Simulation summary

Q: What does HSE06 give for HfIn3N4 in Pm-3m?
A: The compression modulus is 186 GPa.

Q: What does HISS give for KSrRhF₆ in P312?
A: The compression modulus is 55 GPa.

Q: What does rVV10 give for InSiS₃ in P-31m?
A: The compression modulus is 35 GPa.

Q: What does PET-OMAD-S (machine-learned potential) give for In₂Ga₂P₃Bi in Cmm2?
A: The compression modulus is 59 GPa.

Task: estimate the GGA-PBEsol result for Ca₃PdAg₂ in P4/mmm.
Answer: compression modulus 48 GPa

Task: estimate the GGA-PBEsol result for SrMg₂Y in P4/mmm.
Answer: compression modulus 30 GPa

Task: estimate the MACE-MPA-0 (machine-learned potential) result for Ta₂NbC₃ in Immm.
Answer: compression modulus 368 GPa

Q: What does PET-OMat-S (machine-learned potential) give for Hf4PbSiAs6 in I-42m?
A: The compression modulus is 106 GPa.

Task: estimate the Stillinger-Weber (force field) result for Cd3HgS3Te in Cm.
Answer: compression modulus 57 GPa

Task: estimate the GGA-PBEsol result for CuAlSiO₄ in Imma.
Answer: compression modulus 209 GPa

Q: What does GGA-PBEsol give for NaBeSb in P-6m2?
A: The compression modulus is 37 GPa.

Q: What does Stillinger-Weber (force field) give for Zn₃Se₂Te in I-4m2?
A: The compression modulus is 74 GPa.